DFT results

AlZrSbO6 [P42nm] by DFT-r2SCAN → volume 11.1 Å³ per atom
tetragonal MgCu4Zn8 [I4/m] by DFT-r2SCAN → volume 13.4 Å³ per atom
rhombohedral Y2Te3 [R-3] by r2SCAN+rVV10 → volume 35.5 Å³ per atom
triclinic Te7O6F30 [P-1] by r2SCAN+rVV10 → volume 13.1 Å³ per atom
orthorhombic YNi6Ga6 [Immm] by DFT-r2SCAN → volume 13.4 Å³ per atom
NbMoAl6 [P4/mmm] by DFT-r2SCAN → volume 15.4 Å³ per atom
Ti3Nb3Ir2 [R32] by DFT-r2SCAN → volume 16.2 Å³ per atom
CoRh5 [P4/mmm] by DFT-r2SCAN → volume 13.3 Å³ per atom